Computed values

formula & system & theory & remark & product-state energy referenced to the isolated neutral passivated defect and gaseous H2 [eV] \\
\hline
2Ga+1Al-backed N dangling-bond trap near Si3N4 on polar-face Al0.25Ga0.75N & 1.0 Å into the Al0.25Ga0.75N from interface 2, the N face, (000-1), of Al0.25Ga0.75N against Si3N4, total charge 0, reaction: N-H + H′2 → N-H′ + HH′ & r²SCAN & one path at one site in one model; an end point may not be fully relaxed; the path dips below its end; not checked against measurements & 0.83 \\
a Ga dangling bond (backed by three N) near the interface of Si3N4 on the polar faces of GaN & 0.6 Å into the GaN from interface 1, the Ga face, (0001), of GaN against Si3N4, total charge 0, reaction: Ga-H + H′2 → Ga-H′ + HH′ & r2SCAN+rVV10 & one path at one site in one model; the H2 is bound to the site; the end is hardly a minimum; not checked against measurements & 1.42 \\
Si-centred dangling bond with mixed Si₂O back-bonding near SiO2 on Si-strained Si0.75Ge0.25(001) & 0.7 Å into the Si0.75Ge0.25 from interface 2, total charge 0, reaction: Si-H + H′2 → Si-H′ + HH′ & HSE & one path at one site in one model; the products have a lower arrangement; this method missed its lab check & 0.83 \\